DFT results

r²SCAN gives ZrNbMn (I4mm) a nearest neighbours (Nb–Mn) of 2.66 Å and a nearest neighbours (Zr–Nb) of 3.00 Å. r²SCAN+U+rVV10 predicts that V₃OI₇ (P3m1, No. 156) has a nearest neighbours (V–O) of 1.97 Å and a nearest neighbours (V–I) of 2.74 Å. r²SCAN predicts that Cs2CeF6 (P-3m1) has a nearest neighbours (Ce–F) of 2.17 Å and a nearest neighbours (Cs–F) of 3.06 Å. r²SCAN+rVV10 predicts that ordered Y₃GeTe₁.₅S₀.₅ (C2/m, No. 12) has a nearest neighbours (Y–Ge) of 2.81 Å, a nearest neighbours (Y–S) of 2.85 Å and a nearest neighbours (Y–Te) of 3.10 Å. r²SCAN+U gives K2PuCl5 (Pnma) a nearest neighbours (Pu–Cl) of 2.75 Å and a nearest neighbours (K–Cl) of 3.16 Å. r²SCAN predicts that neodymium(III) sulfide (Nd₂S₃) (Pnma, No. 62) has a nearest neighbours (Nd–S) of 2.83 Å. r²SCAN+U+rVV10 predicts that RbCo2SbBr8 (R-3) has a nearest neighbours (Co–Br) of 2.34 Å, a nearest neighbours (Sb–Br) of 2.81 Å and a nearest neighbours (Rb–Br) of 3.80 Å. r²SCAN predicts that MoPd₅Zn₄ (P4/mmm, No. 123) has a nearest neighbours (Pd–Zn) of 2.64 Å and a nearest neighbours (Mo–Pd) of 2.79 Å.